Computed values

At the DFT-PBE level, trirutile-type MgTa$_2$O$_6$ shows a hole mass (harmonic mean over directions) of 1.856 m_e.
According to SevenNet-0 (machine-learned potential), RuCo$_2$NiSi$_8$ (#12) (+0.5% biaxial strain in the (010) plane) has an energy relative to the unstrained cell of 0.141 meV/atom and a mean in-plane stress, positive in tension of 0.302 GPa.